Calculations on a (11-20) slab of rhombohedral perovskite LaAlO3 (t_film = 10.7 Å) with r2SCAN+D3(BJ)-ATM yield a surface energy σ of 1.71 J m⁻².